First-principles data

HSE06+D3(BJ) gives SeTa2 (#129) a DOS within ~0.4 eV of E_F of 0.390 states/eV per atom.

HSE06 gives a (010) slab of FeGaGe (#70) (4.3 Å thick layer) a DOS within ~0.2 eV of E_F of 0.292 states/eV per atom, a DOS spin polarization near E_F of -28.20 % and a maximum atom-resolved spin moment of 2.936 μ_B.

SevenNet-l3i5 (machine-learned potential) gives a (010) slab of AuKSe (#63) (8.1 Å thick layer) a surface energy per unit area of 0.1 J/m^2.

r2SCAN+D3(BJ) predicts that a substitutional arsenic impurity at the tellurium site (site 1 of 2) in Te2Ti (#186) (substituted fraction x = 1/16) has a lattice parameter a of 3.759 Å, a c-axis length of 13.29 Å, a mean distance between the dopant and its 3 nearest neighbours of 2.512 Å and a change in average atomic volume of -1.360 %.

PBEsol predicts that a substitutional aluminum impurity at the iron site in Fe2Si3 (#164) (substituted fraction x = 1/18) has a DOS within ~0.4 eV of E_F of 0.531 states/eV per atom.

PBEsol gives a substitutional gallium impurity at the tin site in C6Si5Sn (#25) (substituted fraction x = 1/6) (remark: doubtful) a ΔE_sub of -0.5 eV.

GFN1-xTB (tight binding) predicts that Ag2Cl4CuLi (#121) has a Hill-averaged shear modulus G_H of 6.59 GPa, an aggregate Young's modulus Y (VRH) of 18.76 GPa, a stiffness matrix element C11 of 45.40 GPa, a stiffness matrix element C12 of 35.84 GPa, a stiffness matrix element C13 of 39.57 GPa and a stiffness matrix element C33 of 49.49 GPa.

MGGAC gives a (110) film of AuBa2Mg (about 8 Å thick, orientation given in the ordered crystal's axes, with silver in place of the outermost gold) a vacuum work function of 2.4 eV.

HSE06 gives neutral antisite molybdenum on the iron sublattice in FeMoO4 (#216) (supercell size: 24 atoms) a DOS within ~0.4 eV of E_F of 0.218 states/eV per atom, a DOS spin polarization near E_F of -98.65 %, a net spin magnetisation per cell of 12 μ_B and a maximum atom-resolved spin moment of 3.488 μ_B.

LDA predicts that SiTe2 (#72) (remark: doubtful: the gap is so narrow that the bands may be crossed or inverted) has a calculated band gap of 0.0 eV.

HSEsol predicts that the (11-20) surface of Ca2Cu2AsSb (P-6m2) (8.6 Å film) (remark: doubtful: this k-mesh is coarse for a metal) has an electron affinity of 3.0 eV.

r2SCAN+rVV10 predicts that Cu3Ga2Y (#194) has a mean atomic volume of 16 Å³/atom.